Co1 Cu7 in P2_1/m, (0 1 0)-oriented surface, 6.2 Å slab / r2SCAN meta-GGA (remark: doubtful) / surface energy γ 1.85 J/m2
Ba1 K1 Sb1 in F-43m, (1 1 0)-oriented surface, 14.4 Å slab / LAK (remark: doubtful: it includes the strain energy of another functional's geometry) / surface energy γ 0.39 J/m2
Sb2 Sc6 W1 in P-62m, (10-10)-oriented surface, 19.6 Å slab / r2SCAN meta-GGA / surface energy γ 1.04 J/m2
Al1 W1 in Fd-3m, (1 1 0)-oriented surface, 8.8 Å slab / HSE06 hybrid DFT (remark: doubtful: it includes the strain energy of another functional's geometry) / surface energy γ 2.41 J/m2
Ga1 Rh5 Y6 in Immm, (0 0 1)-oriented surface, 21.7 Å slab / N12 (remark: doubtful: it includes the strain energy of another functional's geometry) / surface energy γ 1.36 J/m2
Ce1 Cs2 I6 in Fm-3m, (1 1 1)-oriented surface, 20.3 Å slab / HSEsol (remark: doubtful: it includes the strain energy of another functional's geometry) / surface energy γ 0.05 J/m2
Bi2 S1 Se2 in Pnma, (0 0 1)-oriented surface, 17.3 Å slab / DFT (PBEsol) / surface energy γ 0.32 J/m2
barite-type TlO4Cl, (0 1 0)-oriented surface, 8.6 Å slab / HISS (remark: doubtful: it includes the strain energy of another functional's geometry) / surface energy γ 0.12 J/m2